| crystal | space group | method | heat of formation [eV atom⁻¹] |
|---|---|---|---|
| W6CoNi3Al6 | P-6 | r2SCAN meta-GGA | 0.1 |
| Ga₂Te₅ | Cmc2₁, no. 36 | rev-vdW-DF2 | -0.2 |